Within a dielectric-dependent hybrid + SOC, the β-(InxGa1−x)2O3 (x = 0.125)/β-Ga2O3 heterojunction grown on β-In0.25Ga1.75O3(010) is found to have a CBM of the second layer relative to the first layer of 0.180 eV, a calculated band gap of the first layer of 4.75 eV and a calculated band gap of the second layer of 4.86 eV.
Ti2AlC on ZnS(110) was studied in DFT-r2SCAN, where its interface energy equals -0.575 J m⁻².
R-3 CrCl3(0001) on P63/mmc MoSe2(0001) was studied in r²SCAN+rVV10 with HSE06 band edges, where its VBM of the film relative to the substrate equals -2.91 eV and its CBM of the film relative to the substrate equals -0.394 eV.
Hf4GaC2(10-11) (P6_3/mmc, No. 194) was studied in DFT-r2SCAN, where its work function φ equals 3.67 eV.
P-3m1 Hf2N2S(01-11) on I4/mmm Sr4As2O(001) was studied in r²SCAN+rVV10, where its W_sep equals 0.607 J m⁻², its shortest interatomic distance across the interface equals 2.66 angstrom and its dipole-induced potential shift at the interface equals 1.30 eV.
a D03-ordered Fe3Al (100)/tetragonal BaWO4 (001) stack was studied in r²SCAN+rVV10 (remark: this method failed a lab check: work of separation), where its W_sep equals 0.919 J m⁻².
a SnSe2/MoSi2N4 heterobilayer was studied in r²SCAN+rVV10 with HSE06 band edges (remark: this method failed a lab check: barrier for holes), where its VBM of the bottom layer relative to the top layer equals 0.506 eV.
Within r²SCAN with hybrid band edges, a-Ga2O3/4H-SiC (remark: a learned potential made the glass; this method failed a lab check: barrier for electrons) is found to have a conduction-edge offset (insulator relative to the semiconductor) of -1.01 eV. Measurements on the interface of SiC with Ga2O3 (amorphous) find a conduction band offset of 0.89 eV (SiC's edge is the higher, amorphous Ga2O3 with 6H-SiC, by PVD, XPS Kraut method).
the cubic K2PtCl6 (110)/tetragonal SnO2 (110) interface was studied in r²SCAN+rVV10 with HSE06 band edges, where its VBM of the film relative to the substrate equals 0.776 eV and its CBM of the film relative to the substrate equals 0.848 eV.
Within r²SCAN+rVV10, BL La2GeI2 (SG #166) is found to have a work of separation W_sep of 0.204 J m⁻², an interlayer shear stiffness of 9.09 GPa/nm and an interlayer distance between facing atomic planes of 3.36 angstrom.
Within DFT-r2SCAN, RbOs2O6 (Fd-3m) is found to have a highest magnetic moment on any atom of 0.66 μ_B, a volume magnetization μ_0M of 0.00 T, an abs(P(E_F)) of 0.00 % and an energy advantage of parallel spin alignment over the best alternative arrangement of -63 meV per magnetic atom.
P63/mmc Hf(10-11) on I4mm Pb2ZrTiO6(100) [perovskite (110)] was studied in r²SCAN+rVV10, where its shortest interatomic distance across the interface equals 2.05 angstrom and its dipole-induced potential shift at the interface equals 0.568 eV.
a MoxW1−xTe2 (x = 0.25)/MoTe2 heterobilayer was studied in r²SCAN+rVV10 with HSE06 band edges, where its CBM of the top layer relative to the bottom layer equals 0.125 eV.
the tetragonal SnO2 (110)/tetragonal BaTiO3 (110) interface, fit 2 was studied in r²SCAN+rVV10 with HSE06 band edges, where its VBM of the film relative to the substrate equals -0.542 eV and its CBM of the film relative to the substrate equals -0.974 eV.
Within r²SCAN+rVV10 with HSE06 band edges, L12 Ni3Si (111) on top of rhombohedral NaBiO3 (0001) (remark: this method failed a lab check: a barrier's change between two metals on one substrate) is found to have a Schottky barrier Φ_n of -0.373 eV and a Schottky barrier Φ_p of 3.01 eV.
F-43m ZnS(110) on Pnnm OsAs2(001), fit 2 was studied in r²SCAN+rVV10, where its W_sep equals 1.14 J m⁻², its shortest interatomic distance across the interface equals 2.30 angstrom and its dipole-induced potential shift at the interface equals 0.304 eV.
YTaN2 (Pnma, No. 62) was studied in DFT-r2SCAN, where its net magnetization equals 0.00 μB/atom.
Within r²SCAN+rVV10, a hexagonal Ti2AlC (0001)/cubic ScPtSb (110) stack (remark: this method failed a lab check: work of separation) is found to have a W_sep of 3.25 J m⁻².
Within r²SCAN+rVV10 with HSE06 band edges, tetragonal ZrS (001) on top of triclinic HfZrO4 (001) [baddeleyite (001)] (remark: this method failed a lab check: a barrier's change between two metals on one substrate) is found to have a Schottky barrier Φ_n of 0.731 eV and a Schottky barrier Φ_p of 4.64 eV.
Within r²SCAN+rVV10 with HSE06 band edges, the rhombohedral Sb2TeSe2 (0001)/cubic HfO2 (111) interface is found to have a VBM of the film relative to the substrate of 2.88 eV and a CBM of the film relative to the substrate of -2.05 eV.
Within r²SCAN+rVV10 with HSE06 band edges, the cubic TiCoSb (110)/cubic Ge (100) interface, fit 2 is found to have a VBM of the film relative to the substrate of -0.839 eV and a CBM of the film relative to the substrate of -0.110 eV.
the rhombohedral NaYS2 (0001)/cubic BaS (100) interface, fit 2 was studied in r²SCAN+rVV10 with HSE06 band edges, where its VBM of the film relative to the substrate equals 0.0746 eV and its CBM of the film relative to the substrate equals 0.191 eV.
Within r²SCAN+rVV10, a sillenite-type Bi12GeO20 (100)/monoclinic TaON (100) stack is found to have a W_sep of 1.18 J m⁻², a shortest interatomic distance across the interface of 1.83 angstrom and a dipole-induced potential shift at the interface of -1.44 eV.
Within r²SCAN+rVV10, an orthorhombic Sr2Ge (001)/monoclinic YTaO4 (001) stack is found to have a W_sep of 0.997 J m⁻², a shortest interatomic distance across the interface of 2.42 angstrom and a dipole-induced potential shift at the interface of -1.91 eV.
a cubic Ag2O (100)/trigonal BaMg2Bi2 (10-11) stack was studied in r²SCAN+rVV10, where its W_sep equals 1.88 J m⁻², its shortest interatomic distance across the interface equals 1.93 angstrom and its dipole-induced potential shift at the interface equals 0.650 eV.
Within r²SCAN+rVV10, P4/mmm TlAlF4(001) on Fm-3m SrO(100) is found to have a W_sep of 0.418 J m⁻², a shortest interatomic distance across the interface of 2.54 angstrom and a dipole-induced potential shift at the interface of 0.344 eV.
Sc4In2O (I4/mmm, No. 139) was studied in DFT-r2SCAN, where its cell volume per atom equals 20.5 A^3/atom.
Within r²SCAN with HSE06 band edges, a Sr/GaSb (100) Schottky contact (remark: this method failed a lab check: a barrier's change between two contacts on one III–V crystal; this method failed a lab check: a barrier's change between two nitrides or other such compounds on Si or Ge) is found to have a Schottky barrier Φ_n of -0.152 eV and a Schottky barrier Φ_p of 0.690 eV.
a hexagonal MoC (10-10)/cubic BP (100) stack was studied in r²SCAN+rVV10, where its shortest interatomic distance across the interface equals 1.50 angstrom and its dipole-induced potential shift at the interface equals 0.505 eV.
Within r²SCAN+rVV10 with HSE06 band edges, I4/mmm Mn2Au(001) on P2/c LuTaO4(11-1) (remark: this method failed a lab check: a barrier's change between two metals on one substrate) is found to have a Schottky barrier Φ_n of 1.22 eV and a Schottky barrier Φ_p of 4.49 eV.
Within r²SCAN+rVV10, an α-Tl (0001)/NaCl-type NaI (100) stack is found to have a shortest interatomic distance across the interface of 3.55 angstrom and a dipole-induced potential shift at the interface of 0.316 eV.
amorphous SiO2/HfO2 with a dipole layer of Ra oxide was studied in DFT-r2SCAN (remark: a learned potential made the glass), where its ΔV_th equals -1.06 V, its increase in stack thickness equals 3.66 angstrom and its (E − E_crystalline oxide) per cation equals -1.32 eV.